Computed values

When an O atom (bonded to 2 In and 1 Zn; 3.73 Å from the defect) at interstitial H (charge +1; as a hydroxyl; nearest metals Zn at 2.4 Å, Zn at 2.6 Å, In at 2.7 Å, Ga at 3.0 Å and In at 3.0 Å) in amorphous InGaZnO4 (cooled at 270 K/ps) is calculated with r2SCAN (remark: not checked against measurements; a learned potential made the glass; includes a lasting rearrangement of the glass; without the cell's charged background, about 0.2 eV higher per unit of positive charge; with the core hole its sign may differ), the initial-state O 1s binding-energy shift (relative to its element's mean in the defect-free film) is -0.48 eV and the initial-state O 1s binding-energy shift (relative to the same atom without the defect) is 0.07 eV.